Calculated properties

VTaNbC3 (space group P4mm) | SOGGA | E$_{f}$ -0.56 eV/atom
SrSiSn$_{3}$ (space group Fmm2, #42) | rev-vdW-DF2 | E$_{f}$ -0.13 eV/atom